First-principles data

Formula	System	Method	Remark	Electrostatic potential step (vacuum above minus below) [V]
vertical heterostructure of one GaSe monolayer on one polar α-In$_2$Se$_3$-type Al$_2$Se$_3$ monolayer	1×1 on 1×1, polar layer lattice-matched by strain and polarized toward GaSe, contact on its tetrahedral side	optB86b-vdW	not checked against measurements	1.666